First-principles data

| Compound | Case | Theory | Remark | Zr 3d binding energy shift with respect to the pristine bulk [eV] |
|---|---|---|---|---|
| monoclinic zirconium(IV) oxide | Ba_{Zr}, charge -2, atom: Zr with 7 O at 1.94 to 2.28 Å, 4.0 Å from the defect | PBEsol ΔSCF on r2SCAN geometries | such values missed their lab check, which had only other elements; HSE06 may give another structure | -0.53 |